Ir-Pt-Ni compound IrPt₄Ni₃ [I4/mmm, #139] by HSE06 => energy of formation -0.2 eV/atom